Calculated properties

Cl on O's site in RbZn2(BO3)Cl2 in R32 was studied in r²SCAN with HSE06 band edges, where its (+/-) level relative to the valence band maximum equals 3.87 eV and its (+/-) level's depth below the conduction band minimum equals 1.73 eV.
Within r²SCAN, a random substitutional alloy of Hf2.5Ti2.5Si4 in P4_12_12 is found to have a formation energy from the elements of -0.81 eV per atom.
CuMnCrO4 in Imma was studied in r²SCAN+U, where its copper site moment equals -0.34 Bohr magnetons, its manganese site moment equals 3.17 Bohr magnetons and its chromium site moment equals 2.44 Bohr magnetons.
The Sr_Si defect in 4H-SiC (Wyckoff position 2a (0, 0, 0)) was studied in HSE06, where its (2+/+) level relative to the valence band maximum equals 0.35 eV, its (2+/+) level's depth below the conduction band minimum equals 2.79 eV, its (+/0) level relative to the valence band maximum equals 0.81 eV, its (+/0) level's depth below the conduction band minimum equals 2.33 eV, its (0/-) level relative to the valence band maximum equals 1.20 eV and its (0/-) level's depth below the conduction band minimum equals 1.95 eV.
A (100) slab of Ca3AuN in Pm-3m (outermost layer CaAu, subsurface Ca2N) was studied in r²SCAN, where its E_vac − EF equals 2.87 eV.
A (0001) slab of BaZr4(PO4)6 in R-3 (outermost layer Zr, subsurface 3 O, from the bulk band edges) was studied in HSE06, where its ionization potential (IP) equals 9.48 eV.
Within r²SCAN, a (11-20) slab of Ba3AgBiO6 in R-3c (outermost layer Ba2O2, subsurface Ba) is found to have a surface energy σ of 0.70 J m-2.
The (010) surface of Ba3Al4O9 in P-1 (ending in Ba over O, from the bulk band edges) was studied in HSE06, where its E_vac − E_CBM equals -0.33 eV.
Within HSE06, Al on Si's site next to B on Si's site in α-quartz SiO2 in P3221 (remark: the host may rearrange around Al_Si–B_Si(+1)) is found to have an Eb ((Al_Si–B_Si)⁺ formed from Al_Si⁰ + B_Si⁺, positive = bound) of 1.22 eV.
The V_Ba defect in rhombohedral BaTiO3 in R3m was studied in r²SCAN with HSE06 band edges, where its (2+/+) level relative to the valence band maximum equals 0.76 eV and its (2+/+) level's depth below the conduction band minimum equals 3.21 eV.
Within r²SCAN+rVV10 with HSE06 band edges, the Al_Ge defect in La3CuGeSe7 in P6_3 is found to have a (0/-) level relative to the valence band maximum of 0.05 eV and a (0/-) level's depth below the conduction band minimum of 2.09 eV.
A (001) slab of La2RuPd3Ge4 in P-4m2 (outermost layer half a layer of La, subsurface Ge and, on the other side, outermost layer half a layer of La, subsurface Pd) was studied in r²SCAN, where its average surface energy equals 1.43 J m-2 and its mean direction-averaged surface stress (tensile positive) equals 0.3 N/m.
Al on Ti's site in Zn2TiO4 in P4322 was studied in r²SCAN with HSE06 band edges, where its unpaired-spin count for q = +1 equals 0.00, its unpaired-spin count for q = 0 equals 1 and its unpaired-spin count for q = -1 equals 0.00.
Within r²SCAN with HSE06 band edges, the N_O defect in hexagonal BaAl2O4 in P6_3 (Wyckoff position 6c at (0.18, 0.68, 0.74), growth conditions giving the defect its lowest formation energy) (remark: further charges may be stable) is found to have a formation energy (EF = Eg/2) of 2.12 eV.
The Li_Zn–Na_Zn complex in ZnO was studied in HSE06, where its (-/2-) level relative to the valence band maximum equals 1.05 eV and its (-/2-) level's depth below the conduction band minimum equals 1.48 eV.
Within r²SCAN, a (001) slab of LaRhAsN in P4/nmm (outermost layer As, subsurface 2 Rh) is found to have an E_vac − EF of 4.54 eV.